We ran r2SCAN meta-GGA on the (010) face of orthorhombic BiSc15Mo8O48 [Fmm2] and found that its γ_surf is 0.82 J m-2.
We ran r2SCAN meta-GGA on the (111) surface of EuInN [P4/nmm] and found that its γ_surf is 0.62 J m-2.
When the (11-20) face of rhombohedral BaSnF6 [R-3] is calculated with r2SCAN meta-GGA, the γ_surf is 0.29 J m-2.
When the (081) face of orthorhombic Ta5B6 [Cmmm] is calculated with r2SCAN meta-GGA, the γ_surf is 3.20 J m-2.
When the (110) face of orthorhombic Ba5Ga4Se10 [Cmme] is calculated with r2SCAN meta-GGA, the γ_surf is 0.35 J m-2.
We ran r²SCAN+rVV10 on the (0001) face of rhombohedral CrSe7F48 [R-3] (NM calculation) and found that its γ_surf is 0.10 J m-2.
We ran r²SCAN+U+rVV10 on the (010) face of monoclinic CrP3O9 [Cc] (remark: perhaps lowered by a distortion) and found that its γ_surf is 1.71 J m-2.
When the (10-10) face of hexagonal Au2Ga2Sb [P6_3/mmc] is calculated with r2SCAN meta-GGA, the γ_surf is 0.58 J m-2.
When the (01-18) face of rhombohedral Hf5Tl2C3 [R-3m] is calculated with r2SCAN meta-GGA, the γ_surf is 2.05 J m-2.
When the (100) face of monoclinic AgSbSe [C2/m] is calculated with r²SCAN+rVV10, the γ_surf is 0.28 J m-2.
We ran r2SCAN meta-GGA on the (010) face of orthorhombic PrRhIn2 [Cmcm] and found that its γ_surf is 0.92 J m-2.
When the (130) face of orthorhombic NaGd2CuS4 [Cmcm] is calculated with r2SCAN meta-GGA, the γ_surf is 0.52 J m-2.
When the (10-2) face of monoclinic SrLaNiRuO6 [Pc] is calculated with r2SCAN meta-GGA (remark: may be polar), the γ_surf is 1.37 J m-2.
We ran r2SCAN meta-GGA on the (100) face of cubic Mg7Sc16CrO32 [P-43m] (remark: may be polar) and found that its γ_surf is 1.57 J m-2.
We ran r2SCAN meta-GGA on the (110) face of monoclinic Ag2HgGeTe3S [Cm] and found that its γ_surf is 0.25 J m-2.
We ran r²SCAN+U on the (001) face of orthorhombic YCrO3 and found that its γ_surf is 1.82 J m-2.
When the (100) face of monoclinic Y2NiSi [P2_1/m] (NM calculation) is calculated with r2SCAN meta-GGA, the γ_surf is 0.88 J m-2.
We ran r2SCAN meta-GGA on the (211) face of A15 Ti3Pd and found that its γ_surf is 2.05 J m-2.
When the (310) face of tetragonal LuAsO4 [I4_1/amd] is calculated with r2SCAN meta-GGA, the γ_surf is 0.92 J m-2.
We ran r2SCAN meta-GGA on the (1-10) face of triclinic SrCaYBiO6 [P-1] and found that its γ_surf is 1.17 J m-2.
When the (001) surface of TlCu4Se3 [P4/mmm] is calculated with r2SCAN meta-GGA, the γ_surf is 0.20 J m-2.
When the (230) face of wurtzite-stannite Ag2HgSnSe4 is calculated with r²SCAN+rVV10, the γ_surf is 0.34 J m-2.
When the (411) surface of PrMg8Zn4 [I4/mmm] is calculated with r2SCAN meta-GGA, the γ_surf is 1.04 J m-2.
We ran r2SCAN meta-GGA on the (51-2) face of monoclinic AgCdGaSe3 [Cm] and found that its γ_surf is 0.34 J m-2.